[TASK on r²SCAN geometries] InAlP2:Mg (P-4m2, 12.5% of Al sites, [Mg] = 1.4×10²¹ cm⁻³), ordered alloy, periodically repeated neutral dopants, lattice constants fixed at the undoped r2SCAN values, no SOC (remark: the same calculation in HSE06 missed its lab check): m*_opt along c (rigid-band model of the undoped host at the same hole density) = 0.706 m₀, optical effective mass perpendicular to the c axis of the undoped host in the rigid-band approximation at the same hole concentration = 0.662 m₀
[TASK on r²SCAN geometries] Zn2SnO4 (P4122):Sb_Sn 25%, 3.1×10²¹ cm⁻³, regularly spaced neutral dopants, constrained to the pristine r2SCAN cell, no SO coupling (remark: the same calculation in HSE06 missed its lab check): c-axis optical effective mass of the undoped host at the same electron density in the rigid-band approximation = 0.599 m₀, free-carrier optical mass for light polarized perpendicular to c (rigid-band host, equal electron concentration) = 0.630 m₀
[r²SCAN on r²SCAN+rVV10 geometries] γ-InSe (R3m) with P on 3.12% of the Se sites (5.3×10²⁰ cm⁻³), bulk layered crystal, periodic array of neutral dopants, site beside 3 In (in its layer's lower half, along z), at the undoped r2SCAN+rVV10 lattice, site symmetry 3m, no spin-orbit coupling (remark: the same calculation in HSE06 missed its lab check; another form is close in energy, and other methods may prefer it): m*_opt along c (rigid-band model of the undoped host at the same hole density) = 0.249 m₀, optical effective mass perpendicular to the c axis of the undoped host in the rigid-band approximation at the same hole concentration = 1.37 m₀